Simulation summary

Calculations on the V_C⁰ defect (site 1 of 2) in Ti6TaSiC4 [#187] (48-atom cell, chemical potentials of the pure elements) with MS-PBEl (remark: doubtful: it includes the strain energy of another functional's geometry) yield an E_f of 2.22 eV.
Calculations on the Sb_Cu⁰ defect (site 2 of 3) in Sr2Cu4AsSb3 [#115] (30-atom cell, chemical potentials of the pure elements) with DFT-r2SCAN yield an E_f of 1.94 eV.